Calculated properties

amorphous Hf55Al45 oxide by r²SCAN with HSE06's shift (remark: a learned potential made the glass) => calculated Tauc gap 5.68 eV, refractive index at 633 nm 1.950
amorphous Ga13Ag9Se78 by r²SCAN+rVV10 (remark: a learned potential made the glass) => density 4.898 g/cm³, Young's modulus 21.3 GPa, mean bond length 2.479 Å, formation energy -0.133 eV/atom